- HfSi2 (Cmcm), stoichiometric crystal: r2SCAN + transition-state theory with r2SCAN vibrations (remark: this method missed its lab check on diffusion in compounds; a lower path may exist) local Arrhenius slope −k_B ∂ln D/∂(1/T) at 300 °C for net-transport, non-tracer D of whole formula units along c 3.88 eV, base-10 logarithm of the formula-unit diffusion coefficient for net, non-tracer transport parallel to c, in cm²/s, at 100 °C -52.8, base-10 logarithm of the formula-unit diffusion coefficient for net, non-tracer transport parallel to c, in cm²/s, at 300 °C -34.5, base-10 logarithm of the formula-unit diffusion coefficient for net, non-tracer transport parallel to c, in cm²/s, at 400 °C -29.5, frequency factor D_0 for net mass transport of complete formula units along [001], not tracer diffusion 0.4 cm²/s, pressure-derived activation volume V_a of the formula-unit mass-transport diffusivity (non-tracer), along [001] 1.45 atomic volumes
- a 2-atom Al cluster on TiN(111), with a full layer of NH in the places of the next N, lowest form found, unreacted with the surface: PBEsol (remark: the same calculation in r2SCAN+rVV10 missed its lab check; an idealized termination) average adatom–adatom binding energy per atom of the cluster, isolated-adatom reference (positive = attractive) -0.12 eV, energy to remove one atom from the cluster as an isolated adatom -0.25 eV, ΔE per atom relative to bulk metal 0.17 eV, binding energy per atom relative to free atoms (positive = bound) 3.64 eV
- gas-phase reaction SeH(NH2) → Se + NH3: r2SCAN-D4//PBE0-D3(BJ) (remark: not checked against measurements; the products need a change of spin) one-step activation enthalpy at 298 K 145.9 kJ/mol
- gas-phase reaction Al(N(CH3)2)2F → Al(N(CH3)2)2 + F: CCSD(T)//PBE0-D3(BJ) (remark: not checked against measurements) enthalpy of reaction at 298 K 665.6 kJ/mol